{"formula": "splitting of Mo(CH₃)Cl₃* into co-products MoCl₃* and CH₃* on the (110) face of molybdenum", "xc": "harmonic transition-state theory on r²SCAN+rVV10//rev-vdW-DF2", "remark": "the same calculation in rev-vdW-DF2 missed its lab check on barriers; further bonds break past the saddle", "300 °C reverse rate constant per site at unit coverages, log10(k/s⁻¹)": 13.1}
{"formula": "surface reaction SiHBr(a) → SiH(a) + Br(a) on the Si termination of hexagonal MoSi₂(101̄1)", "xc": "harmonic transition-state theory on RPBE//rev-vdW-DF2", "remark": "the surface itself rearranges", "300 °C reverse rate constant per site at unit coverages, log10(k/s⁻¹)": 5.5}
{"formula": "reaction Ru(dmbd)(CO)3* + O* → Ru(CO)3* + CH3C(CH2)C(CH2)(CH3)O* on Ru(10-11)", "case": "dmbd: 2,3-dimethylbutadiene", "xc": "harmonic transition-state theory on optB88-vdW//rev-vdW-DF2", "remark": "the same calculation in rev-vdW-DF2 missed its lab check on barriers; a ligand is bound by another atom than usual; a much lower path may exist", "300 °C reverse rate constant per site at unit coverages, log10(k/s⁻¹)": 3.0}
{"formula": "the reaction CHCHCCHC* → CHCCCHC* + H* on Si-terminated C49-TiSi2(021) (axes a < c < b)", "xc": "harmonic transition-state theory on optB88-vdW//rev-vdW-DF2", "remark": "the same calculation in rev-vdW-DF2 missed its lab check on barriers; the surface itself rearranges; the saddle has no imaginary mode on a rigid slab", "300 °C reverse rate constant per site at unit coverages, log10(k/s⁻¹)": 2.3}
{"formula": "splitting of RhH(PF₃)₃* into co-products RhH(PF₃)₂* and PF₃* on the (111) face of rhodium", "xc": "harmonic transition-state theory on rev-vdW-DF2", "remark": "this method missed its lab check on barriers; a bond is so stretched that an adsorbate may be little more than its pieces; a ligand is bound by another atom than usual; no saddle was found on the path", "300 °C reverse rate constant per site at unit coverages, log10(k/s⁻¹)": 8.0}
{"formula": "MoO₂(NH)Br* → MoO₂Br* + NH* on the Mo/N-terminated β-Mo₂N(001) surface", "xc": "harmonic transition-state theory on optB88-vdW//rev-vdW-DF2", "remark": "the same calculation in rev-vdW-DF2 missed its lab check on barriers", "300 °C reverse rate constant per site at unit coverages, log10(k/s⁻¹)": 4.4}
{"formula": "reaction of adsorbed Ti(C₂H₅)Cl₃ with adsorbed H to give adsorbed TiCl₃ and adsorbed C₂H₆ on Al-terminated γ-TiAl(110)", "xc": "harmonic transition-state theory on RPBE//rev-vdW-DF2", "remark": "may include the slab's own magnetism; a much lower path may exist", "300 °C reverse rate constant per site at unit coverages, log10(k/s⁻¹)": -1.6}